Cs2Cd3Te4 (Ibam)
functional: HSE06 hybrid DFT
theoretical band gap: 2.49 eV
experimental value: band gap 2.45 eV (direct)

CsK2Lu3O6 (P63/mmc)
functional: HSE06 hybrid DFT
formation energy: -2.76 eV/atom